{"compound": "LaOS", "space_group": "Cmce", "system": "(111) surface", "method": "r2SCAN", "surface formation energy [J/m²]": 0.81}